Computed values

At the transition-state theory on HSE06-D3(BJ)//r2SCAN+rVV10 with a ωB97M-V cluster correction level, the reaction O-H* + O-Mg(EtCp)* → (O)2Mg* + EtCpH (later ligand exchange; following O-H* + Mg(EtCp)2 → O-Mg(EtCp)* + EtCpH; the grafted Mg is bonded to one O and one OH of the surface) on OH-covered a-SiO$_2$ with 4.1 OH sites per nm² (1.45 nm² cell) (remark: r2SCAN+rVV10 missed its lab check on barriers; one patch of a glass that a learned potential made; the products lie above the transition state; this method's largest rise lies between other states) shows a common logarithm of the rate constant in s⁻¹ for passing over the barrier from the start of the reaction path at 100 °C of 3.9, a common logarithm of the rate constant in s⁻¹ for passing over the barrier from the start of the reaction path at 200 °C of 5.7, a common logarithm of the rate constant in s⁻¹ for passing over the barrier from the start of the reaction path at 300 °C of 7.0 and a common logarithm of the rate constant in s⁻¹ for passing over the barrier from the start of the reaction path at 400 °C of 7.8.
According to transition-state theory on HSE06-D3(BJ)//r2SCAN+rVV10, the etch step (*Ge)2(*GeH)Ge(OH) + HF(g) + H2O(g) → (*Ge)(*GeH)GeF(OH) + *GeH + H2O(g) (HF breaking the Ge-Ge back bond, with H2O as the proton's relay) on Ge(100)-(2×1), with one OH and one H on each dimer, and every OH on the same side of the row (at the Ge that starts bonded to O at 1.80, Ge at 2.44, Ge at 2.45 and Ge at 2.52 Å, whose 2.44 Å bond breaks, 1.28 nm² cell) (remark: r2SCAN+rVV10 missed its lab check on barriers; a higher saddle may lie on the way) has a log₁₀[k(25 °C)/s⁻¹] for reaction from the adsorbed complex of -24.1, a log₁₀[k(250 °C)/s⁻¹] for reaction from the adsorbed complex of -8.3 and a log₁₀[k(600 °C)/s⁻¹] for reaction from the adsorbed complex of 0.1.
According to transition-state theory on r2SCAN+rVV10, the etch step (*GeH)(*Si)2Si(OH) + HF(g) + H2O(g) → (*GeH)(*Si)SiF(OH) + *SiH + H2O(g) (HF breaking the Si-Si back bond, with H2O as the proton's relay) on Si0.5Ge0.5(100), with OH on each dimer's Si and H on its Ge, on alternate sides of the row (at the Si that starts bonded to O at 1.66, Si at 2.35, Si at 2.36 and Ge at 2.47 Å, whose 2.35 Å bond breaks, 1.22 nm² cell) (remark: this method missed its lab check on barriers; one random arrangement of the alloy; other bonds change too) has a log₁₀[k(25 °C)/s⁻¹] for reaction from the adsorbed complex of -10.4, a log₁₀[k(250 °C)/s⁻¹] for reaction from the adsorbed complex of -0.2 and a log₁₀[k(600 °C)/s⁻¹] for reaction from the adsorbed complex of 5.2.
At the transition-state theory on RPBE//r2SCAN+rVV10 level, the etch step (*N)2(*NH)SiF + HF(g) → (*N)2SiF2···*NH2 (HF adding across the Si-N back bond (to *NH); biaxially strained by -2%) on β-Si$_3$N$_4$(0001) slab capped with 6.0 NH$_2$/nm² and 6.0 NH/nm² (1.44 nm² cell) (remark: r2SCAN+rVV10 missed its lab check on barriers; a lower path may exist) shows a log₁₀[k(25 °C)/s⁻¹] for reaction from the adsorbed complex of -17.1, a log₁₀[k(250 °C)/s⁻¹] for reaction from the adsorbed complex of -4.3 and a log₁₀[k(600 °C)/s⁻¹] for reaction from the adsorbed complex of 2.4.
At the transition-state theory on HSE06-D3(BJ)//r2SCAN+rVV10 level, the reaction O-Sn(tBu)(NMe2)2* + H2O → O-Sn(tBu)(NMe2)(OH)* + HNMe2 (co-reactant's ligand exchange; following O-H* + Sn(tBu)(NMe2)3 → O-Sn(tBu)(NMe2)2* + HNMe2; the grafted Sn is bonded to one O and one OH of the surface) on hydroxylated (010) surface of β-Ga$_2$O$_3$ with terminal and bridging OH densities of 5.8 and 5.8 nm⁻², respectively (1.37 nm² cell) (remark: r2SCAN+rVV10 missed its lab check on barriers; a higher saddle may lie on the way; a lower path may exist; the barrier may be largely the molecule's release from another site) shows a lg(k/s⁻¹), adsorbed state → TS, at 300 °C of 5.9 and a lg(k/s⁻¹), adsorbed state → TS, at 400 °C of 7.0.
According to transition-state theory on rev-vdW-DF2//r2SCAN+rVV10, the reaction B(C2H5)3(g) + NH2* → NH(B(C2H5)2)* + C2H6(g) (exchange with a surface group; the two bonds swap partners) at a surface Al atom on otherwise H-covered AlN(0001) (H on three top atoms in four, a neighbouring Al bears H, 1.00 nm² cell) (remark: not checked against measurements; the surface rearranged as it relaxed) has a log10(k$_f$/s⁻¹) at 1100 °C starting from the adsorbed pre-reaction complex of 8.6, a log10(k$_f$/s⁻¹) at 1350 °C starting from the adsorbed pre-reaction complex of 9.3 and a log10(k$_f$/s⁻¹) at 1600 °C starting from the adsorbed pre-reaction complex of 9.9.